low-temperature V3O5 (010) surface | r²SCAN | surface energy γ 1.38 J m⁻²
ZrLa2O5 (space group Pnma) | r2SCAN+rVV10 | mass per unit volume 5.70 g/cm^3 | energy relative to competing phases 38 meV atom⁻¹ | crystal binding energy relative to isolated atoms 7.36 eV/atom
Mn4ThCaGe4 (311) surface (space group Cmmm) | r²SCAN | E_vac − E_F 3.86 eV
Heusler Co2TiAl (space group Fm-3m), (210) surface | r²SCAN | E_vac − E_F 4.09 eV
Zr2TiSnO8 (space group P2), (001) surface | r²SCAN | NH3 adsorption energy at a metal or metalloid cation site -1.55 eV
Mo3TiB4 (space group Amm2) | r²SCAN | B_0 300 GPa
InAsTe (space group Pnma) | r²SCAN | mean atomic volume 31.9 Å^3/atom
Al3Hf3C5 (space group P63/mmc), dilute Ge impurity | r²SCAN | enthalpy of solution of Ge substituting for C 1.97 eV | heat of solution of germanium on the carbon sublattice at the solubility limit 1.97 eV | Ge_C defect relaxation volume ΔV_rel 14.7 Å^3
InAu2Tb2 (space group P4/mbm) | r2SCAN+rVV10 | B_0 95 GPa
Ga2SiTe (space group I-42d), (110) surface | r²SCAN | surface energy γ 0.68 J m⁻²
Mn12Ge4N3 (space group P4/m) | r²SCAN | mean atomic volume 13.2 Å^3/atom
TlSeS2 (space group P1) | HSE | calculated bandgap 1.32 eV
TcCd16Si15N32 (space group P1) | r²SCAN | mass per unit volume 5.97 g/cm^3 | energy relative to competing phases 57 meV atom⁻¹ | crystal binding energy relative to isolated atoms 4.51 eV/atom
InCu2Th2 (space group Cmmm) | r²SCAN | B_0 85 GPa
BeCd3Se4 (space group P-43m), thallium dopant on a cadmium site | the study of a defect (r2SCAN+rVV10, against HSE06's band edges, with one trapped carrier's self-interaction removed) | mid-gap defect formation energy in the most favourable chemical-potential limit 0.36 eV
Lu2O2S (space group P-3m1) | the study of doping limits (r2SCAN, against HSE06's band edges) | E_C − E_F at the n-type doping limit -0.57 eV | Fermi-level limit for hole doping, measured upward from the top of the valence band 0.04 eV
GaSr2N (space group Cmcm) | HSE | mass per unit volume 4.34 g/cm^3 | energy relative to competing phases 142 meV atom⁻¹
fcc La | r²SCAN | B_0 22 GPa [expt.: bulk modulus = 23.1 GPa (fcc)]
VSCl (space group C2/m) | r2SCAN+D4 | shear modulus G 19 GPa | Young's modulus 47 GPa
PtRb2Te2 (space group Immm) | r2SCAN+rVV10 | B_0 27 GPa
ω-Zr (21-31) surface | r²SCAN | surface energy γ 1.95 J m⁻² [expt.: Zr (α (hcp), P63/mmc): mean surface energy = 1.9 J/m²]
FeIr8 (space group I4/mmm) | r²SCAN | current spin polarization P (majority minus minority) -11 % | minimum plasma frequency over all directions 5.32 eV | maximum directional plasma frequency ω_p,max 5.40 eV | ρλ product 8.0 10⁻¹⁶ Ω m² | minimum ρλ over the transport axes 7.4 10⁻¹⁶ Ω m² | resistivity scaling figure of merit ρ_0 × λ (worst axis) 8.3 10⁻¹⁶ Ω m²
HgMg3Te4 (space group P-43m), thallium dopant on a magnesium site | the study of a defect (r2SCAN+rVV10, against HSE06's band edges, with one trapped carrier's self-interaction removed) | mid-gap defect formation energy in the most favourable chemical-potential limit 0.49 eV
Ti3HfO8 (space group P2/c), vanadium dopant on a titanium site | the study of a defect in HSE06 (in r2SCAN's lattice) | donor ionisation energy E_C − E_D calculated with HSE06 2.43 eV | HSE06 defect acceptor level above the VBM 2.77 eV | HSE06 depth of the defect's deepest level from the nearer band edge 2.06 eV